According to r²SCAN, Cr<sub>2</sub>Co<sub>3</sub>Ir<sub>3</sub> in P-6m2, no. 187 has an electrons per atom (filled shells, Cr 3d) of 5.0, a band centre from the Fermi level (filled shells, Cr 3d) of -2.62 eV, an electrons per atom (filled shells, Co 3d) of 7.7, a band centre from the Fermi level (filled shells, Co 3d) of -2.83 eV, an electrons per atom (filled shells, Ir 5d) of 7.9 and a band centre from the Fermi level (filled shells, Ir 5d) of -3.87 eV. According to r²SCAN, apatite-type Sr<sub>5</sub>(PO<sub>4</sub>)<sub>3</sub>Br has a mean electron mass of 0.46 m_e. At the r²SCAN level, Pt<sub>6</sub>AuSn in P4/mmm, no. 123 shows a states at the Fermi level per eV per atom of its element (Pt 5d) of 1.08, a states at the Fermi level per eV per atom of its element (Au 5d) of 0.40, a states at the Fermi level per eV per atom of its element (Sn 5s) of 0.26 and a states at the Fermi level per eV per atom of its element (Sn 5p) of 0.12. According to r²SCAN, tetragonal YMn2Ga4 in I4/mmm has a plasma frequency of 2.98 eV, a rms Fermi velocity of 3.98 ×10⁵ m/s, a resistivity times mean free path of 23.4 ×10⁻¹⁶ Ω m², a lowest plasma frequency of 2.69 eV, a highest plasma frequency of 3.49 eV and a resistivity times mean free path along best axis of 17.7 ×10⁻¹⁶ Ω m². According to r²SCAN, YGa<sub>2</sub>Sb in P4/mmm, no. 123 has a nearest neighbours (Ga–Sb) of 3.12 Å and a nearest neighbours (Y–Ga) of 3.12 Å. At the r²SCAN+rVV10 level, the 121Sb Mössbauer spectrum of Tl<sub>5</sub>SbSe<sub>4</sub> in C2/m, no. 12 shows an isomer shift against InSb (Sb) of -7.80 mm/s, a quadrupole coupling (Sb) of 0.54 mm/s, a field gradient Vzz (Sb) of -1.23 ×10²¹ V/m² and a field gradient's asymmetry (Sb) of 0.50. At the r²SCAN level, olivine-type sodium tetrachlorozincate shows a hole mass (along a) of 3.3 m_e, a hole mass (along b) of 3.9 m_e and a hole mass (along c) of 4.1 m_e. According to r²SCAN, Sr<sub>2</sub>ScPt<sub>3</sub>Ge<sub>4</sub> in P-4m2, no. 115 has a field gradient Vzz (Sr) of 2.62 ×10²¹ V/m², a field gradient's asymmetry (Sr) of 0.22, a quadrupole coupling size (Sr) of 19.3 MHz, a highest NQR line (Sr) of 3.21 MHz, a field gradient Vzz (Sc) of 0.91 ×10²¹ V/m² and a field gradient's asymmetry (Sc) of 0.00.